Computed values

Calculations on Bi substituting for Te in CuGa2Te4 (P-42m) (1 in 16) with PET-OMat-S (machine-learned potential) yield a substitution energy of 0.80 eV.
With r2SCAN, we obtain for copper-site silver (Ag_Cu) in NpCu₂Ge₂ (I4/mmm) (1/10 substitution) (remark: doubtful: it includes the strain energy of another functional's geometry) a substitution energy of -0.03 eV.
With r2SCAN, we obtain for gold-site platinum (Pt_Au) (next to 10 Au and 2 Cr) in CrAu₈ (I4/mmm) (1/24 substitution) a substitution energy of -0.09 eV.
Calculations on zinc-site aluminum (Al_Zn) in Mg₃Cu₂Zn₂P₄ (P3̄m1) (1/8 substitution) with r2SCAN yield a substitution energy of 0.42 eV.
Calculations on tellurium-site bismuth (Bi_Te) (site 1 of 5) in Zn₇Se₂Te₅ (Cm) (1/15 substitution) with PBEsol yield a substitution energy of 1.87 eV.
Calculations on tellurium-site bromine (Br_Te) (next to 3 Hf) in a sheet of Hf₂TiSe₂Te₄ (1/12 substitution) with PET-OMat-S (machine-learned potential) yield a substitution energy of -0.96 eV.
With r²SCAN+rVV10, we obtain for Si substituting for Se in skippenite (Bi2Se2Te) (R-3m) (1 in 14) a substitution energy of 2.77 eV.
Calculations on palladium-site lithium (Li_Pd) in MgRh₂PdB (P2/m) (1/6 substitution) with HSE06 (remark: doubtful: it includes the strain energy of another functional's geometry) yield a substitution energy of 0.05 eV.
Calculations on hafnium-site lead (Pb_Hf) (8-fold site) in Hf₅Ge₃ (P6₃/mcm) (1/20 substitution) with r2SCAN (remark: doubtful: two programs disagree under PBEsol) yield a substitution energy of 3.41 eV.
Calculations on arsenic-site phosphorus (P_As) in AsOF (P2₁/c) (1/8 substitution) with rVV10 yield a substitution energy of -0.73 eV.
Calculations on Mg substituting for Sc in ScHfSb (P4/nmm) (1 in 8) with optB86b-vdW (remark: doubtful: it includes the strain energy of another functional's geometry) yield a substitution energy of 0.95 eV.
Calculations on sulfur-site bromine (Br_S) (site 2 of 6) in KP₂BiS₆ (P2₁) (1/24 substitution) with r²SCAN+rVV10 (remark: doubtful: it includes the strain energy of another functional's geometry) yield a substitution energy of 0.83 eV.
With r²SCAN+rVV10, we obtain for aluminum-site antimony (Sb_Al) in AgAlS₂ (P3m1) (1/9 substitution) a substitution energy of 3.09 eV.
Calculations on silver-site indium (In_Ag) in AuAg₂Sn (P4/mmm) (1/16 substitution) with SevenNet-0 (machine-learned potential) yield a substitution energy of 0.11 eV.
With HSE06, we obtain for aluminum-site gallium (Ga_Al) (11-fold site) in MgPtAl₅ (P4/mmm) (1/20 substitution) (remark: doubtful: it includes the strain energy of another functional's geometry) a substitution energy of 0.16 eV.
With HSE06, we obtain for Sb substituting for Ge in Zr2TiGeO8 (I-4) (1 in 4) a substitution energy of 3.39 eV.
Calculations on germanium-site arsenic (As_Ge) in ordered Hf₀.₅Ti₄.₅Ge₃ (P312) (1/12 substitution) with PBEsol yield a substitution energy of -0.56 eV.
With rev-vdW-DF2, we obtain for selenium-site tellurium (Te_Se) in Hf₆CoSe₂ (P31m) (1/6 substitution) (remark: doubtful: it includes the strain energy of another functional's geometry) a substitution energy of 0.87 eV.
Calculations on Se substituting for Sb (site 2 of 2) in Ga6P3AsSb2 (P3m1) (1 in 6) with PBEsol (remark: doubtful) yield a substitution energy of -0.48 eV.
With PBEsol, we obtain for Al substituting for B in Ca2IrB (R3m) (1 in 13) (remark: doubtful) a substitution energy of -0.45 eV.
With HSE06, we obtain for sulfur-site phosphorus (P_S) (site 2 of 3) in K₃HWOS₄ (Pmn2₁) (1/16 substitution) a substitution energy of 2.79 eV.
Calculations on hafnium-site silver (Ag_Hf) in HfGeO₄ (C2/c) (1/4 substitution) with HSE06 yield a substitution energy of 15.52 eV.
Calculations on In substituting for B (next to 1 As and 3 P) in Al3B3P4As2 (Cm) (1 in 6) with HSE06 yield a substitution energy of -0.51 eV.
With PBEsol, we obtain for gallium-site tin (Sn_Ga) (site 2 of 2) in Ti₄AuGa₃ (P4/mmm) (1/12 substitution) a substitution energy of 0.59 eV.
With r2SCAN, we obtain for palladium-site silver (Ag_Pd) (site 2 of 5) in HfPd₁₂In₃ (P4/mmm) (1/24 substitution) a substitution energy of 0.23 eV.
Calculations on hafnium-site bismuth (Bi_Hf) (5-fold site) in Hf₃S₄Te₂ (C2/m) (1/9 substitution) with PET-OMAD-S (machine-learned potential) (remark: doubtful: it includes the strain energy of another functional's geometry) yield a substitution energy of 3.74 eV.
With PBEsol, we obtain for Ba substituting for Sr in Sr2Pt3Sn (R-3m) (1 in 8) a substitution energy of 0.32 eV.
Calculations on nitrogen-site silicon (Si_N) in beta-CuCNS (P6₃mc) (1/8 substitution) with MACE-MPA-0 (machine-learned potential) yield a substitution energy of 3.07 eV.
With r²SCAN+rVV10, we obtain for tungsten-site arsenic (As_W) in WC-type WN (1/18 substitution) a substitution energy of 2.22 eV.
Calculations on germanium-site silver (Ag_Ge) in thortveitite-type Sc₂Ge₂O₇ (1/6 substitution) with HSE06 yield a substitution energy of 8.21 eV.
Calculations on manganese-site tantalum (Ta_Mn) in G-phase MnAl₁₂ (1/4 substitution) with HSE06 yield a substitution energy of -1.54 eV.
Calculations on antimony-site silicon (Si_Sb) (site 3 of 3) in InAl₅As₃Sb₃ (P3m1) (1/9 substitution) with rMS-RPBEl (remark: doubtful) yield a substitution energy of 0.72 eV.